transition-state theory on optB88-vdW//r2SCAN+rVV10 gives phenol adsorbed on amorphous Al2O3 with 7.2 OH per nm² (1.11 nm² cell, gas at 10 Pa) (remark: not checked against measurements; includes a surface proton's move; one patch of a glass that a learned potential made; the slab has a lower form) a log10 θ$_{eq}$ of the intact molecule at 250 °C, neglecting reactions of -1.4.
transition-state theory on rev-vdW-DF2//r2SCAN+rVV10 predicts that TiI4 adsorbed on methylated amorphous SiO$_{2}$ with 2.8 Si-CH$_{3}$/nm² and 1.4 OH/nm² (model of SiOCH) (supercell area 1.45 nm², p$_{gas}$ = 10 Pa) (remark: not checked against measurements; one patch of a glass that a learned potential made; the slab may have a lower form) has a log10 θ$_{eq}$ of the intact molecule at 250 °C, neglecting reactions of -9.2.
transition-state theory on optB88-vdW//r2SCAN+rVV10 predicts that MoCl5 adsorbed on a full inhibitor layer of benzenethiol (bound by PhSH + NH2* → C6H5S* + NH3; 3.4 per nm²) on NH$_{2}$/NH-terminated amorphous Si$_{3}$N$_{4}$ (4.3 NH$_{2}$/nm², 4.3 NH/nm²) (supercell area 1.16 nm², p$_{gas}$ = 10 Pa) (remark: not checked against measurements; one patch of a glass that a learned potential made; the slab has a lower form; with estimated vibrations) has a log10 θ$_{eq}$ of the intact molecule at 400 °C, neglecting reactions of -7.9.
transition-state theory on rev-vdW-DF2//r2SCAN+rVV10 predicts that SiH2Cl2 adsorbed on bare Si$_{0.5}$Ge$_{0.5}$(100) in the p(2×2) buckled-dimer reconstruction (supercell area 1.22 nm², p$_{gas}$ = 10 Pa) (remark: not checked against measurements; a lower, reacted state exists; one random arrangement of the alloy) has a log10 θ$_{eq}$ of the intact molecule at 250 °C, neglecting reactions of -8.4.
transition-state theory on rev-vdW-DF2//r2SCAN+rVV10 predicts that H2 adsorbed on a full inhibitor layer of 3-hexyne (bound by hexyne + H* → C6H11*; 2.8 per nm²) on model native oxide of Cu: Cu$_{2}$O(100), bridging OH coverage 5.6 per nm² (supercell area 1.43 nm², p$_{gas}$ = 10 Pa) (remark: r2SCAN+rVV10 missed its lab check on layers' densities and losses) has a log10 θ$_{eq}$ of the intact molecule at 250 °C, neglecting reactions of -8.1.
transition-state theory on optB88-vdW//r2SCAN+rVV10 gives trichloro(cyclopentadienyl)hafnium adsorbed on a full inhibitor layer of aniline (bound by aniline → C6H6N* + ½ H2; 5.4 per nm²), less one molecule per cell, on bare Cu(111) (1.48 nm² cell, gas at 10 Pa) (remark: not checked against measurements; with estimated vibrations) a log10 θ$_{eq}$ of the intact molecule at 250 °C, neglecting reactions of -7.8.
transition-state theory on r2SCAN+rVV10 predicts that MoO2Cl2 adsorbed on a full inhibitor layer of C6H6 (bound by C6H6 → C6H5* + ½ H2; 2.6 per nm²) on clean Mo(110) surface (supercell area 1.54 nm², p$_{gas}$ = 10 Pa) (remark: not checked against measurements; it binds more strongly between the inhibitors; with estimated vibrations) has a log10 θ$_{eq}$ of the intact molecule at 400 °C, neglecting reactions of -2.6.
transition-state theory on rev-vdW-DF2//r2SCAN+rVV10 gives tricarbonyl(trimethylenemethane)ruthenium adsorbed on a full inhibitor layer of aniline (bound by aniline + OH* → C6H6N* + H2O; 2.7 per nm²) on a-TiO$_{2}$ with an OH site density of 4.1 sites/nm² (supercell area 1.46 nm², p$_{gas}$ = 10 Pa) (remark: not checked against measurements; one patch of a glass that a learned potential made; with estimated vibrations) a log10 θ$_{eq}$ of the intact molecule at 250 °C, neglecting reactions of -6.8.
transition-state theory on optB88-vdW//r2SCAN+rVV10 gives bis(ethylcyclopentadienyl)ruthenium adsorbed on a full inhibitor layer of 3-hexyne (bound by hexyne → C6H9* + ½ H2; 3.2 per nm²) on bare Ru(0001) (1.57 nm² cell, gas at 10 Pa) (remark: not checked against measurements; with estimated vibrations) a log10 θ$_{eq}$ of the intact molecule at 250 °C, neglecting reactions of -6.3.
transition-state theory on optB88-vdW//r2SCAN+rVV10 gives MoCl5 adsorbed on a full inhibitor layer of thiophene (bound by thiophene → C4H3S* + ½ H2; 3.9 per nm²) on bare TiN(100) (1.78 nm² cell, gas at 10 Pa) (remark: not checked against measurements; with estimated vibrations) a log10 θ$_{eq}$ of the intact molecule at 400 °C, neglecting reactions of 0.0.
transition-state theory on rev-vdW-DF2//r2SCAN+rVV10 predicts that WCl5 adsorbed on clean Co(0001) surface (supercell area 0.84 nm², p$_{gas}$ = 10 Pa) (remark: this method missed its lab check on desorption; its electronic state is in doubt) has a log10 θ$_{eq}$ of the intact molecule at 250 °C, neglecting reactions of 0.0.
transition-state theory on r2SCAN+rVV10 predicts that tricarbonyl(trimethylenemethane)ruthenium adsorbed on clean (001) surface of C54-TiSi$_{2}$ (supercell area 1.57 nm², p$_{gas}$ = 10 Pa) (remark: not checked against measurements; the slab has a lower form) has a log10 θ$_{eq}$ of the intact molecule at 250 °C, neglecting reactions of 0.0.
transition-state theory on r2SCAN+rVV10 gives dichlorobis(cyclopentadienyl)hafnium adsorbed on a full inhibitor layer of acetylacetone (enol) (bound by Hacac + OH* → C5H7O2* + H2O; 3.3 per nm²), less one molecule per cell, on a-HfO$_{2}$ with an OH site density of 6.7 sites/nm² (supercell area 1.19 nm², p$_{gas}$ = 10 Pa) (remark: not checked against measurements; one patch of a glass that a learned potential made; with estimated vibrations) a log10 θ$_{eq}$ of the intact molecule at 250 °C, neglecting reactions of -8.1.
transition-state theory on rev-vdW-DF2//r2SCAN+rVV10 gives tetrakis(dimethylamido)zirconium adsorbed on a full inhibitor layer of (dimethylamino)trimethylsilane (bound by SiMe3(NMe2) + H* → SiC3H9* + C2H7N; 3.0 per nm²) on hydroxylated monoclinic ZrO$_{2}$(-111) with 4.5 bridging OH nm⁻² (supercell area 1.33 nm², p$_{gas}$ = 10 Pa) (remark: not checked against measurements; with estimated vibrations) a log10 θ$_{eq}$ of the intact molecule at 250 °C, neglecting reactions of -9.8.
transition-state theory on ωB97M-V//r2SCAN+rVV10 predicts that butanal adsorbed on amorphous MoO$_{3}$ with 4.1 OH/nm² (model of the native oxide on Mo) (supercell area 1.46 nm², p$_{gas}$ = 10 Pa) (remark: not checked against measurements; one patch of a glass that a learned potential made) has a log10 θ$_{eq}$ of the intact molecule at 250 °C, neglecting reactions of -4.8.
transition-state theory on rev-vdW-DF2//r2SCAN+rVV10 gives HfI4 adsorbed on a full inhibitor layer of acetylacetone (enol) (bound by Hacac → C5H7O2* + ½ H2; 2.7 per nm²) on clean W(110) surface (supercell area 1.48 nm², p$_{gas}$ = 10 Pa) (remark: not checked against measurements; with estimated vibrations) a log10 θ$_{eq}$ of the intact molecule at 250 °C, neglecting reactions of -10.4.